quartz (SiO2) (space group P3_221, trigonal), substitutional As on the O site, total magnetic moment 1 μB for q = 0 and 0 μB for q = -1; DD-r²SCAN (remark: a lower state was found; such values missed their lab check); E_rel (q = 0, from the q = -1 geometry) 0.99 eV; HR factor, q = 0, starting at the q = -1 geometry 18; effective phonon energy ħΩ in charge state 0, along the 0/-1 configuration coordinate 42 meV; E_rel (q = -1, from the q = 0 geometry) 0.99 eV; HR factor, q = -1, starting at the q = 0 geometry 18; effective phonon energy ħΩ in charge state -1, along the 0/-1 configuration coordinate 43 meV
diamond cubic Si, As–vacancy pair, total magnetic moment 1 μB for q = 0 and 0 μB for q = -1; r²SCAN (remark: the spin is unsure; a lower electronic state was found; such values missed their lab check); E_rel (q = 0, from the q = -1 geometry) 0.24 eV; HR factor, q = 0, starting at the q = -1 geometry 15; effective phonon energy ħΩ in charge state 0, along the 0/-1 configuration coordinate 16 meV; E_rel (q = -1, from the q = 0 geometry) 0.23 eV; HR factor, q = -1, starting at the q = 0 geometry 16; effective phonon energy ħΩ in charge state -1, along the 0/-1 configuration coordinate 15 meV
baddeleyite-type HfO2, interstitial C, μ_tot(q = -3) = 1 μB, μ_tot(q = -4) = 0 μB, q = -3 in a metastable atomic configuration; HSE (remark: one charge is never the lowest (negative U); the same atoms are lower as another defect; such values missed their lab check); E_rel (q = -3, from the q = -4 geometry) 1.22 eV; HR factor, q = -3, starting at the q = -4 geometry 45; effective phonon energy ħΩ in charge state -3, along the -3/-4 configuration coordinate 22 meV; E_rel (q = -4, from the q = -3 geometry) 1.36 eV; HR factor, q = -4, starting at the q = -3 geometry 47; effective phonon energy ħΩ in charge state -4, along the -3/-4 configuration coordinate 24 meV
beta-Ga2O3, substitutional Te on the O site, O site with Ga coordination number 4 and average bond distance 2.01 Å, supercell moment 0 μB for charge +6, 1 μB for charge +5, metastable atomic arrangement for charge +5; DD-r²SCAN (remark: it has rearranged away from the named sites; the same atoms are lower as another defect; one charge is never the lowest (negative U); an unsure charge correction; such values missed their lab check); E_rel (q = +6, from the q = +5 geometry) 2.07 eV
beta-Si3N4 (space group P63/m), Ag on Si's site, net spin 2 μB at charge -1 and 1 μB at charge -2; r²SCAN (remark: such values missed their lab check); E_rel (q = -1, from the q = -2 geometry) 0.51 eV; HR factor, q = -1, starting at the q = -2 geometry 9.6; effective phonon energy ħΩ in charge state -1, along the -1/-2 configuration coordinate 37 meV; E_rel (q = -2, from the q = -1 geometry) 0.54 eV; HR factor, q = -2, starting at the q = -1 geometry 10; effective phonon energy ħΩ in charge state -2, along the -1/-2 configuration coordinate 40 meV
InGaZnO4 (space group P2/m, monoclinic), substitutional Pt on the Ga site, no cation disorder, net spin moment per supercell 1 μB in charge state +2 and 0 μB in charge state +1; r²SCAN (remark: one charge would lose its carrier to a band; from an extrapolated curve; such values missed their lab check); E_rel (q = +2, from the q = +1 geometry) 0.61 eV; HR factor, q = +2, starting at the q = +1 geometry 21
4H-SiC (space group P6_3mc, hexagonal), interstitial Rh, total magnetic moment 1 μB for q = +2 and 2 μB for q = +1; DD-r²SCAN (remark: the spin is unsure; such values missed their lab check); E_rel (q = +2, from the q = +1 geometry) 0.46 eV; HR factor, q = +2, starting at the q = +1 geometry 8.4; effective phonon energy ħΩ in charge state +2, along the +2/+1 configuration coordinate 48 meV; E_rel (q = +1, from the q = +2 geometry) 0.43 eV; HR factor, q = +1, starting at the q = +2 geometry 8.3; effective phonon energy ħΩ in charge state +1, along the +2/+1 configuration coordinate 45 meV
wurtzite GaN (space group P63mc), W on Ga's site, net spin 1 μB at charge +2 and 2 μB at charge +1; HSE (remark: such values missed their lab check); E_rel (q = +2, from the q = +1 geometry) 0.64 eV; HR factor, q = +2, starting at the q = +1 geometry 11; effective phonon energy ħΩ in charge state +2, along the +2/+1 configuration coordinate 50 meV; E_rel (q = +1, from the q = +2 geometry) 0.62 eV; HR factor, q = +1, starting at the q = +2 geometry 11; effective phonon energy ħΩ in charge state +1, along the +2/+1 configuration coordinate 48 meV
diamond (C), substitutional F, total magnetic moment 1 μB for q = 0 and 2 μB for q = -1; DD-r²SCAN (remark: may be a broken-symmetry spin state; such values missed their lab check); E_rel (q = 0, from the q = -1 geometry) 0.09 eV; HR factor, q = 0, starting at the q = -1 geometry 1.4; effective phonon energy ħΩ in charge state 0, along the 0/-1 configuration coordinate 64 meV; E_rel (q = -1, from the q = 0 geometry) 0.08 eV; HR factor, q = -1, starting at the q = 0 geometry 1.3; effective phonon energy ħΩ in charge state -1, along the 0/-1 configuration coordinate 63 meV
monoclinic ZrO2, substitutional Re on the Zr site, total magnetic moment 1 μB for q = -2 and 0 μB for q = -3; HSE (remark: one charge is never the lowest (negative U); the spin is unsure; such values missed their lab check); E_rel (q = -2, from the q = -3 geometry) 1.01 eV; E_rel (q = -3, from the q = -2 geometry) 1.06 eV
alpha-Al2O3 (space group R-3c), P on Al's site, net spin 0 μB at charge +2 and 1 μB at charge +1; HISS (remark: one charge is never the lowest (negative U); from an extrapolated curve; such values missed their lab check); E_rel (q = +1, from the q = +2 geometry) 3.39 eV; HR factor, q = +1, starting at the q = +2 geometry 73
HfZrO4 (space group Pc), vacancy of O, on the O site with 2 Hf + 2 Zr neighbours at a mean 2.19 Å, net spin 1 μB at charge -1 and 0 μB at charge -2; HSE (remark: such values missed their lab check); E_rel (q = -1, from the q = -2 geometry) 0.77 eV; HR factor, q = -1, starting at the q = -2 geometry 19; effective phonon energy ħΩ in charge state -1, along the -1/-2 configuration coordinate 31 meV; E_rel (q = -2, from the q = -1 geometry) 0.68 eV; HR factor, q = -2, starting at the q = -1 geometry 16; effective phonon energy ħΩ in charge state -2, along the -1/-2 configuration coordinate 31 meV